Calculated properties

According to WC, the Hg2Zn2SeTe3 (11-20) surface (P3m1) (10.9 Å thick layer) (remark: doubtful: it includes the strain energy of another functional's geometry) has a specific surface energy of 0.2 J/m².
At the r²SCAN level, the BaIrCu (100) surface (C2/m) (10.6 Å thick layer) shows a specific surface energy of 0.6 J/m².
According to BEEF-vdW, the (100) surface of Mg5Sb (Cmmm) (6.6 Å film) (remark: doubtful: it includes the strain energy of another functional's geometry) has a specific surface energy of 0.7 J/m².
According to PBEsol+D3, the CdSnO3 (11-20) surface (R3c) (8.3 Å thick layer) (remark: doubtful: it includes the strain energy of another functional's geometry) has a specific surface energy of 1.5 J/m².
According to HISS, the MnCo5Ga2 (100) surface (I4/mmm) (4.0 Å thick layer) (remark: doubtful: it includes the strain energy of another functional's geometry) has a specific surface energy of 1.1 J/m².
At the HSE level, the PtPd5GeSi2 (010) surface (Amm2) (5.6 Å thick layer) (remark: doubtful: it includes the strain energy of another functional's geometry) shows a specific surface energy of 1.5 J/m².
According to HSE12+SOC, the Y2PbTe4 (001) surface (C2/m) (20.4 Å thick layer) (remark: doubtful: it includes the strain energy of another functional's geometry) has a specific surface energy of 0.7 J/m².
At the r²SCAN level, the (110) surface of SbAs2Se6 (C2/c) (15.8 Å film) (remark: doubtful: it includes the strain energy of another functional's geometry) shows a specific surface energy of 0.1 J/m².
At the r²SCAN level, the Zr4CuGa (101) surface (P4/mcc) (8.1 Å thick layer) shows a specific surface energy of 1.7 J/m².
At the MS1 level, the V6Mo2Mn (001) surface (C2/m) (12.6 Å thick layer) (remark: doubtful: it includes the strain energy of another functional's geometry) shows a specific surface energy of 3.3 J/m².
According to r²SCAN, the SrZn (001) surface (Pnma) (6.2 Å thick layer) has a specific surface energy of 0.5 J/m².
At the r²SCAN level, the U2Ir2Sn (100) surface (P4/mbm) (3.8 Å thick layer) (remark: doubtful: it includes the strain energy of another functional's geometry) shows a specific surface energy of 1.6 J/m².
According to N12-SX, the NiTaO4 (110) surface (I41md) (7.0 Å thick layer) (remark: doubtful: it includes the strain energy of another functional's geometry) has a specific surface energy of 1.0 J/m².
At the PBEsol+D3 level, the Al2PN (010) surface (Cm) (5.2 Å thick layer) (remark: doubtful: it includes the strain energy of another functional's geometry) shows a specific surface energy of 1.6 J/m².
At the r2SCAN+SOC level, the Ta4GaGeC2 (11-20) surface (P-6m2) (7.9 Å thick layer) (remark: doubtful: it includes the strain energy of another functional's geometry) shows a specific surface energy of 2.5 J/m².
At the r2SCAN+SOC level, the La2SbSe (11-20) surface (R-3m) (4.4 Å thick layer) (remark: doubtful: it includes the strain energy of another functional's geometry) shows a specific surface energy of 0.9 J/m².
According to MS0, the (11-20) surface of Mg5Zn (P-6m2) (9.4 Å film) (remark: doubtful: it includes the strain energy of another functional's geometry) has a specific surface energy of 0.8 J/m².
According to PET-MAD-S 1.6 (machine-learned potential), the PdPtGe (100) surface (I-4m2) (7.9 Å thick layer) has a specific surface energy of 1.3 J/m².
At the LDA level, the (110) surface of Au4Ag7Sb (C2/m) (11.2 Å film) (remark: doubtful: it includes the strain energy of another functional's geometry) shows a specific surface energy of 1.5 J/m².
At the r²SCAN level, the IrF4 (100) surface (Fdd2) (9.4 Å thick layer) shows a specific surface energy of 0.7 J/m².
According to r2SCAN+SOC, the (101) surface of CuInSn (P42/mmc) (10.9 Å film) (remark: doubtful: it includes the strain energy of another functional's geometry) has a specific surface energy of 0.6 J/m².
At the vdW-DF-cx level, the IrZn8 (100) surface (I4/mmm) (16.3 Å thick layer) (remark: doubtful: it includes the strain energy of another functional's geometry) shows a specific surface energy of 1.7 J/m².
At the MACE-MPA-0 (machine-learned potential) level, the MgY2Au (110) surface (P4/mmm) (5.2 Å thick layer) shows a specific surface energy of 0.8 J/m².
According to BEEF-vdW, the Ga2Si2O7 (010) surface (P21/c) (9.4 Å thick layer) (remark: doubtful: it includes the strain energy of another functional's geometry) has a specific surface energy of 1.0 J/m².